PBEsol run on (100) TiNiGe2 surface [No. 31], 3.9 Å thick finished: average nearest-neighbor distance ⟨d_NN⟩ = 2.434 Å, slab thickness between the outermost nuclei = 2.802 Å, separation of the closest pair of atoms = 2.397 Å
LDA run on zinc-blende ZnSe [F-43m], (110) surface, 5.9 Å film finished: IP = 5.8 eV [expt.: ionisation energy = 6.82 eV ((110) face, photothreshold)]
LDA run on (11-20) GaAlO3 surface [No. 161], 4.9 Å thick (remark: doubtful: it includes the strain energy of another functional's geometry) finished: surface energy σ = 2.1 J/m^2
LDA+U run on Ti2TaVO8 [No. 1] (remark: doubtful: it includes the strain energy of another functional's geometry) finished: alloy formation enthalpy from the Pc parent compounds TiVO4 and TiTaO4 = -87.61 meV per atom